First-principles data

Compound; Case; Functional; Remark; ΔSBH for electrons (doped − undoped) [eV]
Se_As substitutional defect at the interface between Pd(001) and GaAs(001); 1.56×10¹⁴/cm²; HSE06; "a coarse k-mesh; a lone dopant may differ; an idealized interface; the same calculation in r2SCAN failed its lab check on Si and Ge"; -0.22
Sb in place of Si at the interface of MoSi2(001) on Si(110); 1.59×10¹⁴ per cm²; HSE06; "an idealized interface; the same calculation in r2SCAN failed its lab check"; -0.18
S in place of Ge or Si at the interface of CoSi2(001) on Si0.5Ge0.5(001); 1.62×10¹⁴ per cm²; r2SCAN; "another sort of site lies lower; a nearly equal site gives another shift; the Fermi level reaches a band edge; a lone dopant may differ; an idealized interface; this method failed its lab check"; 0.16
As in place of Ge at the interface of Al(001) on Ge(001); 1.55×10¹⁴ per cm²; HSE06; "an idealized interface; the same calculation in r2SCAN failed its lab check"; -0.03